Computed values

crystal; symmetry; system; functional; remark; relative energy E_rel (reference: Fmm2 ordering) [meV per atom]
Ga2Al2Sb3As; C2; -; PBE+D3; doubtful: it includes the strain energy of another functional's geometry; -0.950
Ga2Tl2SeTe3; Pma2; -; revPBE; doubtful: it includes the strain energy of another functional's geometry; 0.934
Al2In2As3P; P1; -; HSEsol; doubtful: it includes the strain energy of another functional's geometry; 0.906
Mg6As2BiSb; Aem2; -; PBEsol; doubtful: it includes the strain energy of another functional's geometry; -14.69
Na3PS2Se2; Cc; P1 order; HSEsol; doubtful: it includes the strain energy of another functional's geometry; 2.394